Crystal, Space group, Theory, Remark, Formation enthalpy [eV per atom]
RbFeF6, "R-3m, rhombohedral", LAK, doubtful: it includes the strain energy of another functional's geometry, -2.40
Hf2PtS4Te2, "P3m1, trigonal", r2SCAN+D3(BJ), -, -1.22
MgRh6Cu, "C2/m, monoclinic", PET-OMat-S (machine-learned potential), -, -0.09
NaCu2LaP2, "P-3m1, trigonal", vdW-DF2, -, -0.77
Cd3MgO, "Pm-3m, cubic", OFR2, -, -0.11
NbCo2Ir, Fm-3m, DFT (PBEsol), -, -0.01
Sn4PbHgSe6, "C2/m, monoclinic", DFT (r2SCAN), -, -0.39
Ni2Pd2Si, "Cmmm, orthorhombic", DFT (PBEsol), -, -0.30
Hf3ZrS7Se, "P3m1, trigonal", DFT (LDA), doubtful: it includes the strain energy of another functional's geometry, -1.65
Co2PtAl3, "P4/mmm, tetragonal", mBEEF, -, -0.83
LuAuPd4, F-43m, hybrid DFT (HSE06), -, -0.67
CoPd5C2, "C2, monoclinic", MACE-MPA-0 (machine-learned potential), -, 0.24
ScInSe2, "P-3m1, trigonal", DFT (r2SCAN), -, -1.34
CdSn4Se5, "I4/m, tetragonal", DFT (PBEsol), -, -0.44
Al4InGaN2, "P-6m2, hexagonal", DFT (r2SCAN), -, -0.38
C5H9I4Hg2NO2, P1, DFT (LDA), doubtful: it includes the strain energy of another functional's geometry, -0.51
Ta2ZnC, "R-3m, rhombohedral", TM, -, -0.42
Cr2ZnN, "P6_3/mmc, hexagonal", hybrid DFT (HSE06), -, 0.42
Ir8Si, "I4/mmm, tetragonal", hybrid DFT (HSE06), -, -0.02
C2H6N4S2, "P2_1/c, monoclinic", r2SCAN+D3(BJ), -, -0.04
MgAgScSe3, Cm, DFT (PBEsol), -, -1.00
Pb5HgSe6, "C2/m, monoclinic", DFT (LDA), doubtful: it includes the strain energy of another functional's geometry, -0.42
SrPbF6, R-3, DFT (r2SCAN), -, -2.92
Zr4Cu4Si3Ge, "Pm, monoclinic", PET-OMat-S (machine-learned potential), -, -0.65